DFT results

gaseous Ru(C9H12)(C6H10)(CO) (C9H12 has SMILES C1=CC2CC=CC(C1)C2, C6H10 has SMILES C=C(C)C(=C)C), from the crystal with space group P-1, 2 formula units per primitive cell by rev-vdW-DF2 → dipole moment magnitude 2.97 D, average Ru–C bond length 2.186 angstrom
a-In-Ga-O (cation ratio In:Ga = 3:1), O atom (bonded to 4 In; 3.61 Å from the defect) at an O vacancy (charge +2; the missing O was bonded to 4 In; nearest metals In at 2.0 Å, In at 2.2 Å, In at 2.3 Å, In at 3.0 Å and Ga at 3.2 Å) by r2SCAN (remark: not checked against measurements; a learned potential made the glass; without the cell's charged background, about 0.2 eV higher per unit of positive charge; with the core hole its sign may differ) → initial-state chemical shift of the O 1s binding energy from its mean in the defect-free film 0.76 eV, defect-induced initial-state shift in the O 1s binding energy of the same atom 0.24 eV
O adlayer on IrSi(011) with Si termination, indexed with b < a < c, supercell area of 1.57 nm² by r2SCAN+rVV10//rev-vdW-DF2 (remark: not checked against measurements; the surface itself rearranges; may be far too high, as forms that rebuild the surface were set aside) → mean energy of formation per adsorbate from O2(g) at 14.0 per nm² -2.48 eV, mean energy of formation per adsorbate from O2(g) at 14.6 per nm² -2.39 eV
the gas-phase ligand exchange WCl6 + Zn(C2H5)2 → W(C2H5)Cl5 + Zn(C2H5)Cl by ωB97M-V//ωB97X-D3(BJ) (ωB97X-V for some structures) (remark: not checked against measurements) → enthalpic barrier at 298 K from infinitely separated reactants along the singlet reaction path 61.0 kJ mol⁻¹
amorphous HfO2 with 6.7 OH per 100 Å² of surface, HfCl4 adsorbed on a full inhibitor layer of butanethiol (bound by BuSH + OH* → C4H9S* + H2O; 3.3 per nm²), surface cell area 1.19 nm² by rev-vdW-DF2//r2SCAN+rVV10 (remark: not checked against measurements; includes a rearrangement of the surface; one patch of a glass that a learned potential made) → molecular adsorption energy (negative if bound) -1.23 eV
amorphous TiO2 with 4.1 OH per 100 Å² of surface, bis(ethylcyclopentadienyl)ruthenium adsorbed on a full inhibitor layer of ethanol (bound by EtOH + OH* → C2H5O* + H2O; 4.1 per nm²), less one molecule per cell,, surface cell area 1.46 nm² by optB88-vdW//r2SCAN+rVV10 (remark: not checked against measurements; one patch of a glass that a learned potential made) → molecular adsorption energy (negative if bound) -1.01 eV
Pt(CO)3(NH3) → Pt(CO)3 + NH3 (gas phase) by B2GP-PLYP-D3(BJ)//ωB97X-D3(BJ) (remark: not checked against measurements) → 0 K bond dissociation energy 0.28 eV
diamond cubic Si [Fd-3m], C on Si's site next to interstitial Cr, charge 0, spin 2, about Cs symmetry, nucleus: Si with 4 Si at 2.35 to 2.38 Å, 5.02 Å from the atom with the most spin, mean of 2 alike by PBEsol on HSE06 geometries (remark: the isotropic part lacks core polarization) → isotropic part of the ²⁹Si hyperfine tensor -6.24 MHz, anisotropic ²⁹Si hyperfine constant b (A∥ = a + 2b) -0.49 MHz